B1 SiC was studied in PET-MAD-S 1.6 (machine-learned potential), where its energy relative to the R3m structure equals 796.5 meV/atom.